First-principles data

## SnF4(001) slab, reaction SnI* + 3 F* → Sn vacancy + SnF3I(g) at a top Sn atom (originally bonded to 6 F), 1.65 nm² cell
r2SCAN+rVV10 results
remark: not checked against measurements
desorption energy of the etch product: 4.44 eV

## HfF4(100) with a single HfF4 unit added, reaction HfBr3* + F* → HfFBr3(g) at the added Hf atom (originally bonded to 6 F), 1.52 nm² cell
rev-vdW-DF2//r2SCAN+rVV10 results
remark: not checked against measurements
desorption energy of the etch product: 1.19 eV

## chlorinated monoclinic HfO2(-111) surface at a Cl coverage of 9.2 nm⁻², reaction Hf(SCH3)* + 3 Cl* → Hf vacancy + HfCl3(SCH3)(g) at a top Hf atom (originally bonded to 4 O and 3 Cl), 1.31 nm² cell
HSE06-D3(BJ)//r2SCAN+rVV10 results
remark: not checked against measurements; includes the strain of a crowded layer; may include a rearrangement of the surface
desorption energy of the etch product: 2.46 eV

## fluorinated α-Al2O3(0001), with 15.3 F per nm², reaction Al(Me2amd)2* + F* → Al vacancy + AlF(Me2amd)2(g) (Me2amd = N,N'-dimethylacetamidinate) at a top Al atom (originally bonded to 3 O and 3 F), 1.37 nm² cell
RPBE//r2SCAN+rVV10 results
remark: not checked against measurements
desorption energy of the etch product: 0.14 eV

## YF3(010) slab, reaction Y(OCH3)* + 2 F* → Y vacancy + YF2(OCH3)(g) at a top Y atom (originally bonded to 8 F), 1.66 nm² cell
RPBE//r2SCAN+rVV10 results
remark: not checked against measurements
desorption energy of the etch product: 3.30 eV

## fluorinated β-Ga2O3(010), θ(F) = 11.6 nm⁻², reaction Ga(dmae)* + 2 F* → Ga vacancy + GaF2(dmae)(g) (dmae = 2-dimethylaminoethoxide) at a top Ga atom (originally bonded to 3 F and 2 O), 1.37 nm² cell
RPBE//r2SCAN+rVV10 results
remark: not checked against measurements; the surface is metastable, as it has a lower form
desorption energy of the etch product: 2.00 eV

## bare MgO(100), reaction MgCl2(PMe3)2* + 2 H* (on O) → Mg vacancy holding 2 H + MgCl2(PMe3)2(g) at a top Mg atom (originally bonded to 5 O), 1.41 nm² cell
rev-vdW-DF2//r2SCAN+rVV10 results
remark: not checked against measurements; a state may be metastable
desorption energy of the etch product: 2.29 eV

## CdF2(111) slab, reaction Cd(hfac)* + F* → Cd vacancy + CdF(hfac)(g) at a top Cd atom (originally bonded to 7 F), 1.50 nm² cell
HSE06-D3(BJ)//r2SCAN+rVV10 results
remark: not checked against measurements
desorption energy of the etch product: 3.82 eV

## a-ZrF4, reaction Zr(acac)* + 3 F* → Zr vacancy + ZrF3(acac)(g) at a top Zr atom (originally bonded to 6 F), 1.39 nm² cell
ωB97M-V//r2SCAN+rVV10 results
remark: not checked against measurements; one site of one small amorphous model
desorption energy of the etch product: 3.49 eV

## ScF3 (100) facet at its site of sixfold coordination, reaction ScCl2* + F* → Sc vacancy + ScFCl2(g) at a top Sc atom (originally bonded to 6 F), 1.62 nm² cell
ωB97M-V//r2SCAN+rVV10 results
remark: not checked against measurements; includes a rearrangement of the surface; the vacancy's form may be peculiar to r2SCAN+rVV10
desorption energy of the etch product: 4.82 eV

## a-HfOF2, reaction Hf* + 4 F* → Hf vacancy + HfF4(g) at a top Hf atom (originally bonded to 6 F), 1.39 nm² cell
ωB97M-V//r2SCAN+rVV10 results
remark: not checked against measurements; one site of one small amorphous model
desorption energy of the etch product: 3.06 eV

## Mo(110) (one adatom), reaction Mo(hfac)3* → Mo(hfac)3(g) at the added Mo atom (originally bonded to 4 Mo), 1.75 nm² cell
rev-vdW-DF2//r2SCAN+rVV10 results
remark: not checked against measurements; a state may be metastable; crowded by its periodic images; its electronic state is in doubt
desorption energy of the etch product: 8.21 eV

## InF3(01-12), reaction InBr3* → In vacancy + InBr3(g) at a top In atom (originally bonded to 6 F), 1.17 nm² cell
ωB97M-V//r2SCAN+rVV10 results
remark: not checked against measurements; a state may be metastable
desorption energy of the etch product: 2.94 eV

## fluorinated wurtzite ZnO(10-10), with 11.9 F per nm², reaction Zn(NH3)2* + 2 F* → Zn vacancy + ZnF2(NH3)2(g) at a top Zn atom (originally bonded to 4 F and 1 O), 1.34 nm² cell
ωB97M-V//r2SCAN+rVV10 results
remark: not checked against measurements; the surface is metastable, as it has a lower form
desorption energy of the etch product: 3.35 eV

## GaF3(01-12) at its fivefold site, reaction GaCl2* + F* → Ga vacancy + GaFCl2(g) at a top Ga atom (originally bonded to 5 F), 2.01 nm² cell
RPBE//r2SCAN+rVV10 results
remark: not checked against measurements; a state may be metastable
desorption energy of the etch product: 0.88 eV

## fluorinated monoclinic HfO2(-111), with 18.3 F per nm², reaction Hf(HCOO)2* + 2 F* → Hf vacancy + HfF2(HCOO)2(g) at a top Hf atom (originally bonded to already come out onto the surface, 6.3 Å from its site, and has 6 F), in a rebuilt form of the surface, 1.31 nm² cell
r2SCAN+rVV10 results
remark: not checked against measurements; the surface has many rebuilt forms, and lower ones may exist; the surface is metastable, as it has a lower form
desorption energy of the etch product: 3.89 eV

## CuI(110), reaction Cu(CO)* + I* → Cu vacancy + CuI(CO)(g) at a top Cu atom (originally bonded to 3 I), 1.52 nm² cell
HSE06-D3(BJ)//r2SCAN+rVV10 results
remark: not checked against measurements; includes a rearrangement of the surface; the vacancy's form may be peculiar to r2SCAN+rVV10
desorption energy of the etch product: 3.50 eV

## bare bixbyite In2O3(111), reaction InCl3(N2H4)2* + 3 H* (on O) → In vacancy holding 3 H + InCl3(N2H4)2(g) at a top In atom (originally bonded to 5 O), 1.78 nm² cell
HSE06-D3(BJ)//r2SCAN+rVV10 results
remark: not checked against measurements; a state may be metastable
desorption energy of the etch product: 3.47 eV

## a-AlOF, reaction AlI2* + F* → Al vacancy + AlFI2(g) at a top Al atom (originally bonded to 4 F and 2 O), in a rebuilt form of the surface, 1.39 nm² cell
RPBE//r2SCAN+rVV10 results
remark: not checked against measurements; a state may be metastable; one site of one small amorphous model
desorption energy of the etch product: 1.96 eV

## HfF4(100) with a single HfF4 unit added, reaction Hf(PMe3)2* + 4 F* → HfF4(PMe3)2(g) at the added Hf atom (originally bonded to 6 F), 1.52 nm² cell
rev-vdW-DF2//r2SCAN+rVV10 results
remark: not checked against measurements; a state may be metastable
desorption energy of the etch product: 2.38 eV

## CoCl2(10-14) with a single CoCl2 unit added, reaction Co(acac)* + Cl* → CoCl(acac)(g) at the added Co atom (originally bonded to 4 Cl), 1.49 nm² cell
RPBE//r2SCAN+rVV10 results
remark: not checked against measurements; its electronic state is in doubt
desorption energy of the etch product: 0.24 eV

## NiCl2(10-14) slab, reaction Ni(NH2)* + Cl* → Ni vacancy + NiCl(NH2)(g) at a top Ni atom (originally bonded to 5 Cl), 1.44 nm² cell
HSE06-D3(BJ)//r2SCAN+rVV10 results
remark: not checked against measurements
desorption energy of the etch product: 3.55 eV

## LaF3(0001) slab, reaction La(acac)* + 2 F* → La vacancy + LaF2(acac)(g) at a top La atom (originally bonded to 9 F), 1.33 nm² cell
ωB97M-V//r2SCAN+rVV10 results
remark: not checked against measurements
desorption energy of the etch product: 6.09 eV

## bare rutile TiO2(110), reaction Ti(CF3COO)4* + 4 H* (on O) → Ti vacancy holding 4 H + Ti(CF3COO)4(g) at a top Ti atom (originally bonded to 5 O), 1.15 nm² cell
r2SCAN+rVV10 results
remark: not checked against measurements; a state may be metastable; crowded by its periodic images; sensitive to the slab's thickness
desorption energy of the etch product: 4.21 eV